DFT results

hydroxylated wurtzite ZnO(0001) surface with 5.6 OH per nm² in bridge sites, surface O atom (bonded to H and Zn, and to Al of the adsorbate; 0.7 Å above the adsorbate-free surface's top heavy atom) beside the adsorbed product of the step O-H* + AlCl3 → O-AlCl2* + HCl, coverage 0.92 per nm² by r2SCAN ΔSCF on r2SCAN+rVV10 geometries (remark: its lab check passed, but had no case like this; the slab has an unscreened polarization field; the product may have lower forms) → O 1s core-level shift from the substrate line (final-state part only) 1.64 eV
Al2O3 on cation-terminated In0.5Ga0.5As(001), O atom (bonded to 3 Al at 1.77 to 1.92 Å; 5.5 Å from the defect's centre; 5.2 Å into the amorphous Al2O3 from the interface) at an O vacancy (charge 0; 5.8 Å into the amorphous Al2O3 from the interface) in a stack by PBEsol ΔSCF on HSE06 geometries (remark: atoms' shifts narrowly missed their lab check; one small model of the interface; the alloy is an ordered stand-in) → screening part of the defect-induced O 1s core-level shift (same atom, with vs. without the defect) 0.03 eV